Crystal	Space group	Case	Functional	Result	experiment
As2Cl4	P-1	-	rev-vdW-DF2	net magnetization 0.0 Bohr magnetons per atom	-
ScTcGa	Imma	-	r2SCAN	modulus of rigidity (G) 68 GPa; elastic modulus 178 GPa	-
orthorhombic Ta2HoN4	#63	-	r2SCAN	modulus of rigidity (G) 167 GPa; elastic modulus 416 GPa	-
HfNi5	F-43m	-	r2SCAN	heat of formation -0.3 eV/atom	-
trigonal Zr2HfC3	#164	compare: mixture	RPBE	volume V from the Hammer–Hansen–Nørskov functional (RPBE) 13.10 Å^3/atom; RPBE formation energy -0.836 eV/atom	-
monoclinic C6H5OF	#4	-	HSE06+D3	heat of formation -0.3 eV/atom	-
anti-bixbyite Ca3N2	-	-	G0W0@r²SCAN	G0W0-corrected r2SCAN minimum direct band gap 2.24 eV; Eg,dir − Eg (G0W0 on r2SCAN) 0.05 eV	band gap 1.55 eV (α, anti-bixbyite)
hexagonal SnCu2Th (10-12)	#194	-	r2SCAN	E_surf 1.3 J m-2	-